Within r²SCAN, an F interstitial at the Σ3(112)[1-10] symmetric tilt boundary in CaF2-type CoSi2 (one solute per 1.04 nm² of boundary area) (remark: not checked against measurements) is found to have a segregation energy from its most stable form, which pushes one Co off its site into an interstice, in bulk CoSi2 (negative if bound) (most stable site) of -1.34 eV.